[DFT-r2SCAN] Li2Ag2O3 (P-1, triclinic): mass per unit volume = 5.29 g/cm3, energy relative to competing phases = 98 meV per atom, cohesion energy = 3.40 eV/atom, density of states at the Fermi level = 0.18 per eV per atom
[DFT-r2SCAN] SrPt3Zn2 (P6/mmm, hexagonal): mass per unit volume = 12.28 g/cm3, cohesion energy = 4.46 eV/atom, density of states at the Fermi level = 0.334 per eV per atom
[r2SCAN+U] BeCoF4 (Cmcm): mass per unit volume = 3.62 g/cm3, energy relative to competing phases = 34 meV per atom
[DFT-r2SCAN] Be8SiAs4 (I4/m, tetragonal): mass per unit volume = 3.54 g/cm3, cohesion energy = 3.63 eV/atom